Relaxed structures from a DFT study of hexafluorobutadiene adsorbed on bare wurtzite ZnO(10-10)

They can include metastable forms and reference structures, such as a clean host or a free molecule. Learned potentials proposed many of the starting structures, and made any amorphous part.

A slab (C4F6O64Zn64), relaxed in r2SCAN+rVV10 with the first 64 atoms held:
138
Lattice="12.9027 0 0 0 10.3924 0 0 0 30" pbc="T T F"
O 1.611 1.972 5
O 4.837 1.972 5
O 8.062 1.972 5
O 11.288 1.972 5
O 1.611 7.168 5
O 4.837 7.168 5
O 8.062 7.168 5
O 11.288 7.168 5
Zn 1.607 0.163 5.344
Zn 4.833 0.163 5.344
Zn 8.059 0.163 5.344
Zn 11.284 0.163 5.344
Zn 1.607 5.359 5.344
Zn 4.833 5.359 5.344
Zn 8.059 5.359 5.344
Zn 11.284 5.359 5.344
Zn 3.224 2.578 5.815
Zn 6.45 2.578 5.815
Zn 9.675 2.578 5.815
Zn 12.901 2.578 5.815
Zn 3.224 7.774 5.815
Zn 6.45 7.774 5.815
Zn 9.675 7.774 5.815
Zn 12.901 7.774 5.815
O 3.22 4.541 5.964
O 6.446 4.541 5.964
O 9.671 4.541 5.964
O 12.897 4.541 5.964
O 3.22 9.737 5.964
O 6.446 9.737 5.964
O 9.671 9.737 5.964
O 12.897 9.737 5.964
O 0.003 1.941 7.765
O 3.228 1.941 7.765
O 6.454 1.941 7.765
O 9.68 1.941 7.765
O 0.003 7.137 7.765
O 3.228 7.137 7.765
O 6.454 7.137 7.765
O 9.68 7.137 7.765
Zn -0.001 5.179 7.878
Zn 3.225 5.179 7.878
Zn 6.45 5.179 7.878
Zn 9.676 5.179 7.878
Zn -0.001 10.376 7.878
Zn 3.225 10.376 7.878
Zn 6.45 10.376 7.878
Zn 9.676 10.376 7.878
Zn 1.616 2.556 8.675
Zn 4.841 2.556 8.675
Zn 8.067 2.556 8.675
Zn 11.293 2.556 8.675
Zn 1.616 7.752 8.675
Zn 4.841 7.752 8.675
Zn 8.067 7.752 8.675
Zn 11.293 7.752 8.675
O 1.612 4.53 8.758
O 4.838 4.53 8.758
O 8.064 4.53 8.758
O 11.289 4.53 8.758
O 1.612 9.726 8.758
O 4.838 9.726 8.758
O 8.064 9.726 8.758
O 11.289 9.726 8.758
O 1.625 1.938 10.543
O 8.081 1.939 10.573
O 11.296 1.945 10.555
O 4.811 1.959 10.589
Zn 4.837 5.146 10.639
Zn 8.08 5.143 10.649
Zn 11.289 5.146 10.636
Zn 1.622 5.178 10.613
O 1.627 7.139 10.551
O 4.822 7.121 10.567
O 8.061 7.12 10.561
O 11.287 7.117 10.551
Zn 1.612 10.363 10.63
Zn 4.844 10.371 10.633
Zn 8.068 10.354 10.641
Zn 11.277 10.366 10.634
Zn 6.456 2.577 11.444
Zn 0.003 7.791 11.41
Zn 6.445 7.766 11.44
Zn 9.678 7.767 11.444
Zn 0.018 2.576 11.452
Zn 3.179 2.568 11.512
Zn 9.704 2.566 11.493
O 6.451 4.537 11.545
O 0.032 4.55 11.549
Zn 3.218 7.797 11.461
O 6.449 9.727 11.535
O 9.675 9.726 11.549
O 12.899 9.739 11.512
O 3.229 9.754 11.54
O 3.2 4.541 11.576
O 9.692 4.529 11.565
O 0.05 1.979 13.291
O 0.012 7.114 13.284
Zn 12.878 0.01 13.435
O 6.465 1.922 13.357
O 9.719 1.937 13.404
O 3.139 1.995 13.437
Zn 3.328 5.195 13.425
Zn 12.808 5.173 13.402
O 3.188 7.137 13.372
O 6.429 7.124 13.36
O 9.688 7.094 13.351
Zn 9.717 5.122 13.528
Zn 6.475 5.154 13.496
Zn 6.466 10.345 13.484
Zn 3.222 10.379 13.468
Zn 9.677 10.36 13.506
Zn 11.306 7.929 13.942
Zn 4.836 2.685 13.984
Zn 8.085 2.731 13.991
Zn 8.073 7.91 13.966
Zn 4.819 7.957 13.979
Zn 1.57 7.965 14.078
Zn 11.359 2.648 14.174
O 4.855 4.508 14.278
O 8.079 4.547 14.316
O 11.333 4.52 14.35
O 8.066 9.723 14.299
O 11.303 9.735 14.271
O 1.594 9.805 14.27
O 4.83 9.775 14.286
Zn 1.572 2.292 14.504
O 1.633 4.667 14.599
F 1.101 6.561 15.724
C 1.704 5.241 15.784
F 12.171 1.907 16.03
F 2.995 5.553 16.118
C 0.701 2.203 16.292
F 1.081 1.128 17.032
C 1.057 4.617 16.986
C 0.645 3.366 17.205
F 0.968 5.49 17.99
F 0.136 3.102 18.41

A slab (C4F6O64Zn64), relaxed in r2SCAN+rVV10 with the first 64 atoms held:
138
Lattice="12.9027 0 0 0 10.3924 0 0 0 30" pbc="T T F"
O 1.611 1.972 5
O 4.837 1.972 5
O 8.062 1.972 5
O 11.288 1.972 5
O 1.611 7.168 5
O 4.837 7.168 5
O 8.062 7.168 5
O 11.288 7.168 5
Zn 1.607 0.163 5.344
Zn 4.833 0.163 5.344
Zn 8.059 0.163 5.344
Zn 11.284 0.163 5.344
Zn 1.607 5.359 5.344
Zn 4.833 5.359 5.344
Zn 8.059 5.359 5.344
Zn 11.284 5.359 5.344
Zn 3.224 2.578 5.815
Zn 6.45 2.578 5.815
Zn 9.675 2.578 5.815
Zn 12.901 2.578 5.815
Zn 3.224 7.774 5.815
Zn 6.45 7.774 5.815
Zn 9.675 7.774 5.815
Zn 12.901 7.774 5.815
O 3.22 4.541 5.964
O 6.446 4.541 5.964
O 9.671 4.541 5.964
O 12.897 4.541 5.964
O 3.22 9.737 5.964
O 6.446 9.737 5.964
O 9.671 9.737 5.964
O 12.897 9.737 5.964
O 0.003 1.941 7.765
O 3.228 1.941 7.765
O 6.454 1.941 7.765
O 9.68 1.941 7.765
O 0.003 7.137 7.765
O 3.228 7.137 7.765
O 6.454 7.137 7.765
O 9.68 7.137 7.765
Zn -0.001 5.179 7.878
Zn 3.225 5.179 7.878
Zn 6.45 5.179 7.878
Zn 9.676 5.179 7.878
Zn -0.001 10.376 7.878
Zn 3.225 10.376 7.878
Zn 6.45 10.376 7.878
Zn 9.676 10.376 7.878
Zn 1.616 2.556 8.675
Zn 4.841 2.556 8.675
Zn 8.067 2.556 8.675
Zn 11.293 2.556 8.675
Zn 1.616 7.752 8.675
Zn 4.841 7.752 8.675
Zn 8.067 7.752 8.675
Zn 11.293 7.752 8.675
O 1.612 4.53 8.758
O 4.838 4.53 8.758
O 8.064 4.53 8.758
O 11.289 4.53 8.758
O 1.612 9.726 8.758
O 4.838 9.726 8.758
O 8.064 9.726 8.758
O 11.289 9.726 8.758
O 1.616 7.123 10.544
O 8.052 1.94 10.579
O 1.613 1.952 10.554
O 4.816 1.959 10.571
O 11.312 1.967 10.582
Zn 4.847 5.139 10.642
Zn 11.303 5.138 10.644
Zn 1.615 5.16 10.618
Zn 8.081 5.152 10.643
O 4.835 7.117 10.563
O 8.064 7.131 10.562
O 11.286 7.112 10.553
Zn 1.618 10.379 10.618
Zn 4.856 10.381 10.622
Zn 8.057 10.355 10.646
Zn 11.259 10.387 10.615
Zn 0.003 7.777 11.409
Zn 3.218 7.77 11.441
Zn 6.446 7.78 11.444
Zn 9.68 7.775 11.443
Zn 0.043 2.575 11.516
Zn 3.196 2.582 11.515
Zn 6.425 2.568 11.494
Zn 9.675 2.576 11.461
O 6.465 4.53 11.534
O 3.232 9.723 11.484
O 12.889 9.734 11.469
O 0.033 4.549 11.594
O 9.695 4.537 11.561
O 3.205 4.559 11.572
O 6.444 9.741 11.559
O 9.677 9.737 11.552
O 6.458 7.117 13.349
O 0.027 7.189 13.311
O 0.015 1.923 13.386
O 3.18 1.913 13.351
O 6.383 1.955 13.417
O 9.687 1.951 13.383
Zn 3.317 5.24 13.421
Zn 12.878 5.227 13.448
O 9.67 7.113 13.352
O 3.167 7.205 13.369
Zn 3.323 10.332 13.375
Zn 12.78 10.327 13.352
Zn 6.501 5.143 13.479
Zn 9.701 5.146 13.516
Zn 6.434 10.38 13.519
Zn 9.665 10.375 13.506
Zn 8.033 2.717 13.999
Zn 11.319 2.751 14.011
Zn 4.845 7.896 14.002
Zn 8.063 7.95 13.973
Zn 11.283 7.91 13.98
Zn 4.718 2.736 14.122
Zn 1.583 8.059 14.113
O 4.865 4.579 14.245
O 1.591 9.945 14.21
O 8.095 4.535 14.319
O 11.344 4.574 14.336
O 4.837 9.713 14.322
O 11.269 9.725 14.314
O 8.054 9.76 14.309
Zn 1.579 1.745 14.545
O 1.666 4.877 14.557
C 1.715 5.382 15.774
F 1.083 6.694 15.797
F 2.994 5.702 16.127
F 3.374 2.95 16.197
C 2.104 2.322 16.368
C 1.025 4.59 16.854
C 1.221 3.291 17.099
F 2.342 1.275 17.21
F 0.164 5.277 17.608
F 0.489 2.727 18.06
